bulk polar orthorhombic (Pmn21) HfO2 was studied in PBEsol on r²SCAN+rVV10 geometries (remark: not checked against measurements), where its energy with respect to the bulk monoclinic (P21/c) phase equals 115.1 meV per cation.
Within r²SCAN on r²SCAN+rVV10 geometries, bulk non-polar orthorhombic (Pbcn) ZrO2 (remark: not checked against measurements; the Pbcn crystal isn't quite a minimum) is found to have an energy with respect to the bulk monoclinic (P21/c) phase of 125.9 meV per cation.